DFT results

With r2SCAN, we obtain for Ba5F2N4Ta (space group Amm2) an energy above the convex hull of 57 meV/atom, an atomization energy per atom of 5.05 eV/atom and a SOC-corrected formation energy of -1.796 eV/atom.